Calculated properties

Formula & Symmetry & System & Theory & Remark & Result \\
\hline
gaseous ZrCl2I & - & name: dichloroiodozirconium & ωB97M-V//ωB97X-D3(BJ) & not checked against measurements & adiabatic ionization energy (AIE) 7.77 eV \\
N(CH$_3$)$_3$ loss from AlH$_3$(N(CH$_3$)$_3$)* to give AlH$_3$* + N(CH$_3$)$_3$* on Al$_3$Ta(110) (Al-terminated) & - & - & r²SCAN+rVV10//rev-vdW-DF2 & the same calculation in rev-vdW-DF2 missed its lab check & intrinsic activation energy of the surface step, from the adsorbed reactant 0.70 eV; transition-state energy referenced to the vapor-phase reactant -1.13 eV \\
Ge & Fd-3m & V on Ge's site at the intrinsic stacking fault on (111), charge +1, relative to its site in the bulk & r²SCAN (VASP) & not checked against measurements; the charge may not stay on the guest & relative energy of the site with local hexagonal stacking at a distance of 0.4 Å from the middle of the fault -0.036 eV; relative energy of the site with local hexagonal stacking at a distance of 2.9 Å from the middle of the fault -0.014 eV; site energy ΔE in a cubic (ABC) stacking environment, 3.7 Å from the central plane of the planar defect -0.037 eV; site energy ΔE in a cubic (ABC) stacking environment, 10.3 Å from the central plane of the planar defect -0.002 eV \\
amorphous indium zinc oxide with an atomic In:Zn ratio of 5:1 & - & O atom (bonded to 3 In and 1 Zn; 3.33 Å from the defect) at interstitial H (charge +1; as a hydroxyl; nearest metals In at 2.4 Å, Zn at 2.5 Å, In at 2.6 Å, Zn at 2.9 Å and In at 3.2 Å) & LAK on r²SCAN geometries & such values missed their lab check; a learned potential made the glass & oxygen-17 quadrupolar coupling C_Q -2.94 MHz \\
N at the (11-21)[1-100] symmetric tilt grain boundary in hcp Ru & - & interstitial, 2.39 solute atoms per nm² & r²SCAN + Landauer transport & this method missed its lab check on pure metals' clean boundaries; may not be converged & solute contribution to the specific grain boundary resistance 0.109 fΩ m²; area-normalized resistance 0.505 fΩ m²; mean electron reflection probability 44.2 %; conductance per area from the Landauer formula 0.8751 ×10¹⁵ S/m² \\
hydroxylated monoclinic ZrO2(-111), with 4.5 bridging OH per nm² & - & full inhibitor layer of (dimethylamino)trimethylsilane (bound by SiMe3(NMe2) + H* → SiC3H9* + C2H7N), 1.33 nm² cell, 3.0 molecules per nm² & optB88-vdW//r²SCAN+rVV10 & r2SCAN+rVV10 missed its lab check on layers' densities and losses & total reaction energy of the layer divided by its number of molecules -1.07 eV; reaction energy of putting back the most weakly held molecule -1.00 eV \\
Ni2Si & Pnma & off-center C on Ni's site, the 4c Ni site whose nearest neighbor is Si at 2.29 Å & r2SCAN & - & Ω$_{rel}$ (supercell size: 192 sites) 0.2 Å³; shortest defect–Ni distance 1.93 Å; displacement of the C defect atom from its site center 1.15 Å; Bader charge of the C defect atom -2.07 e \\
amorphous indium zinc oxide with an atomic In:Zn ratio of 1:2 & - & O atom (bonded to 1 In and 3 Zn at 1.93 to 2.22 Å), quenched sample no. 1, free of defects & HSE06 on r²SCAN geometries & such values missed their lab check; a learned potential made the glass & oxygen-17 quadrupolar coupling C_Q 2.13 MHz \\
the reaction Ni(PF3)* → Ni* + PF3* on Si-terminated NiSi2(111) & - & - & RPBE//rev-vdW-DF2 & the top lies below the separated reactants or products & intrinsic activation energy of the surface step, from the adsorbed reactant 1.03 eV \\
a-InGaZnO (In:Ga:Zn = 2:1:1) & - & O atom (bonded to 3 In and 1 Ga; 2.92 Å from the defect) at an O vacancy holding one H (charge -1; as H on metal; the missing O was bonded to 2 In and 1 Ga; nearest metals Ga at 1.5 Å, In at 1.7 Å, In at 2.3 Å, Ga at 3.8 Å and In at 3.9 Å) & LAK on r²SCAN geometries & such values missed their lab check; a learned potential made the glass; metals trap two of the electrons, and in HSE06 such forms are almost never as stable as charge +1 & oxygen-17 quadrupolar coupling C_Q 1.44 MHz \\
the gas-phase ligand exchange MoCl4 + SiH2I2 → MoCl3I + SiH2ClI & - & - & transition-state theory with Eckart tunneling on ωB97M-V//ωB97X-D3(BJ) & not checked against measurements & log10 rate constant (cm3 molecule-1 s-1, 100 °C, high-P limit) -24.4; log10 rate constant (cm3 molecule-1 s-1, 200 °C, high-P limit) -22.4; log10 rate constant (cm3 molecule-1 s-1, 300 °C, high-P limit) -21.1; log10 rate constant (cm3 molecule-1 s-1, 400 °C, high-P limit) -20.1 \\
(110) face of bare molybdenum & - & ordered monolayer of the thiol C8H18S (R-SH → RS* + ½ H2, R = octyl), areal density 4.09 nm⁻², 2-molecule supercell & BEEF-vdW on rev-vdW-DF2 geometries & not checked against measurements & SAM formation energy per molecule vs the unfunctionalized surface and gas-phase precursor (negative if exothermic) -2.67 eV; bare-substrate work function 4.80 eV \\